| Formula | System | Theory | Remark | ¹⁷O quadrupolar coupling constant C_Q [MHz] |
|---|---|---|---|---|
| a-InGaZnO₄ (low density, 4.75 g/cc) | O atom (bonded to 2 Ga and 1 Zn at 1.85 to 1.91 Å), defect-free quenched configuration #2 | r2SCAN with semicore states | such values missed their lab check; a learned potential made the glass | 5.54 |